Calculated properties

IrCu₂Zn (I4̄m2, no. 119) was studied in DFT (r2SCAN), where its colour CIELAB (L*) equals 80, its colour CIELAB (a*) equals 3, its colour CIELAB (b*) equals 2 and its colour CIELAB (C*) equals 3.
ZrTiCS (P6₃mc, no. 186) was studied in DFT (r2SCAN), where its colour CIELAB (L*) equals 71, its colour CIELAB (a*) equals -1, its colour CIELAB (b*) equals 8 and its colour CIELAB (C*) equals 8.
La2Al3Sn (Pmm2) was studied in DFT (r2SCAN), where its colour CIELAB (L*) equals 73, its colour CIELAB (a*) equals 3, its colour CIELAB (b*) equals -1 and its colour CIELAB (C*) equals 3.
CaSc₂Au₄In (R3̄m, no. 166) was studied in DFT (r2SCAN), where its colour CIELAB (L*) equals 78, its colour CIELAB (a*) equals 2, its colour CIELAB (b*) equals 3 and its colour CIELAB (C*) equals 4.
Ba₂Pd₆GaBi (C2/m, no. 12) was studied in DFT (r2SCAN), where its colour CIELAB (L*) equals 78, its colour CIELAB (a*) equals -1, its colour CIELAB (b*) equals -1 and its colour CIELAB (C*) equals 1.
Within DFT (r2SCAN), cubic Laves phase TiCo₂ is found to have a colour CIELAB (L*) of 79, a colour CIELAB (a*) of 5, a colour CIELAB (b*) of -2 and a colour CIELAB (C*) of 6.
Within DFT (r2SCAN), Ca₂Pt₆Sb (C2/m, no. 12) is found to have a colour CIELAB (L*) of 79, a colour CIELAB (a*) of 3, a colour CIELAB (b*) of 3 and a colour CIELAB (C*) of 4.
Within DFT (r2SCAN), EuRh₃B₂ (P6/mmm, no. 191) is found to have a colour CIELAB (L*) of 76, a colour CIELAB (a*) of 0.00, a colour CIELAB (b*) of 8 and a colour CIELAB (C*) of 8.
Ni₃Pt₃Al₂ (Pmmm, no. 47) was studied in DFT (r2SCAN), where its colour CIELAB (L*) equals 84, its colour CIELAB (a*) equals -2, its colour CIELAB (b*) equals 3 and its colour CIELAB (C*) equals 3.
Mg₆PtAu₅ (Immm, no. 71) was studied in DFT (r2SCAN), where its colour CIELAB (L*) equals 94, its colour CIELAB (a*) equals -1, its colour CIELAB (b*) equals 2 and its colour CIELAB (C*) equals 2.
Pd3GaBi2 (Cmc21) was studied in DFT (r2SCAN), where its colour CIELAB (L*) equals 82, its colour CIELAB (a*) equals 1, its colour CIELAB (b*) equals 3 and its colour CIELAB (C*) equals 4.
Sr₂NiZn₃ (Pmm2, no. 25) was studied in DFT (r2SCAN), where its colour CIELAB (L*) equals 85, its colour CIELAB (a*) equals -2, its colour CIELAB (b*) equals 6 and its colour CIELAB (C*) equals 7.